Calculated properties

| Compound | Symmetry | Functional | Result |
|---|---|---|---|
| cubic Cu1 F6 Fr2 K1 | Fm-3m | HSE | calculated VBM–CBM gap 4.3 eV |
| C9H5CrNO4 | P21/c | r2SCAN+rVV10 | average partial charge on nitrogen by Bader partitioning -1.33 e; average partial charge on hydrogen by Bader partitioning 0.10 e; average partial charge on chromium by Bader partitioning 1.40 e; average partial charge on carbon by Bader partitioning 0.48 e; average partial charge on oxygen by Bader partitioning -1.21 e |
| tetragonal Ni2 Ru1 Ti3 | P4/mmm | r²SCAN | mean ε2 over 800–2500 nm (interband only, no Drude term) 37 |
| Mn2FeGe3 | Cmmm | r²SCAN | EFG tensor eigenvalue Vzz for Mn -5.55 ×10²¹ V/m²; electric field gradient asymmetry η at the manganese nucleus 0.78; magnitude of e²qQ/h at the Mn site 44.3 MHz; highest NQR transition frequency for Mn 12.1 MHz; EFG tensor eigenvalue Vzz for Fe -4.54 ×10²¹ V/m²; electric field gradient asymmetry η at the iron nucleus 0.00 |
| Tl3CrBr6 | P21/c | r2SCAN+U+rVV10 | Tl 6s orbital occupancy per atom 1.9; occupied Tl 6s band center relative to the valence band maximum -3.53 eV; Tl 6p orbital occupancy per atom 0.8; Cr 3d orbital occupancy per atom 4.5; occupied Cr 3d band center relative to the valence band maximum -2.45 eV; Br 4p orbital occupancy per atom 5.4 |
| tetragonal Al7 Cu1 Y2 | P4mm | r²SCAN | imaginary part of the interband dielectric function at 0.5 eV 88; imaginary part of the interband dielectric function at 0.75 eV 58; imaginary part of the interband dielectric function at 1 eV 38; imaginary part of the interband dielectric function at 1.25 eV 41; imaginary part of the interband dielectric function at 1.5 eV 34; imaginary part of the interband dielectric function at 2 eV 31 |
| monoclinic Cu2 Na2 O6 Te1 | C2/m | r2SCAN+U | enthalpy of formation -1.4 eV atom⁻¹ |
| triclinic C15H15N3O2S | P-1 | r2SCAN+rVV10 | C 2p orbital occupancy per atom 2.7; occupied C 2p band center relative to the valence band maximum -5.44 eV; H 1s orbital occupancy per atom 0.6; occupied H 1s band center relative to the valence band maximum -6.53 eV; O 2p orbital occupancy per atom 4.4; occupied O 2p band center relative to the valence band maximum -5.18 eV |
| tetragonal As1 Be1 Cu1 O4 | I-4 | r²SCAN | O 2p orbital occupancy per atom 4.8; occupied O 2p band center relative to the valence band maximum -5.93 eV |
| monoclinic Na2 Pm1 S4 Y1 | P2/m | r²SCAN | nearest-neighbour bond length d(Y–S) 2.76 Å; nearest-neighbour bond length d(Pm–S) 2.81 Å; nearest-neighbour bond length d(Na–S) 2.91 Å |
| cubic Br15 Ni1 Zr6 | Im-3m | r2SCAN+rVV10 | plasma energy 0.94 eV; RMS Fermi velocity 1.48 ×10⁵ m/s; ρ·λ 86.0 ×10⁻¹⁶ Ω m²; current spin polarisation P 99 % |
| cubic Ca1 Mg4 Sr1 | F-43m | r²SCAN | bare Drude plasma energy 4.78 eV; position of the lowest plasmon resonance 9.73 eV; quasi-static Q_LSPR (−ε1/ε2) at 633 nm 2.6; solar absorptance of an opaque sample 22 %; visible light transmittance of a 10 nm film 53 %; mean ε2 over 800–2500 nm (interband only, no Drude term) 36 |
| monoclinic cesium hydrogen sulfate | - | HSE | calculated VBM–CBM gap 7.3 eV |
| cubic cadmium osmate | Fd-3m | r²SCAN | average osmium spin moment with its induced spin polarisation included 2.19 Bohr magnetons |
| rhombohedral Ge1 La2 Pd6 | R-3m | r²SCAN | lightness in the CIE L*a*b* color space 76; a* value -3; color parameter b* 2; C*ab 3 |
| cubic B1 Ho1 Rh3 | Pm-3m | r²SCAN | Rh local moment (4f moments not included) 0.17 Bohr magnetons |